aqueous [Ba(HO2)(OH)(H2O)6], distorted square antiprismatic, singlet, ligand bound by 1 OH, protonated at coordinated O; ligand, in any protonation state: peroxide
functional: ωB97M-V/SMD//B3LYP-D4 with no outer waters
IAO-derived charge on the barium atom: 1.84 e
Σq_IAO over the HO2 ligand: -0.72 e
average IAO charge per water ligand: -0.05 e
intrinsic atomic orbital (IAO) charge of the hydroxo ligand: -0.83 e
partial charge on the most positive H atom from intrinsic atomic orbital analysis: 0.425 e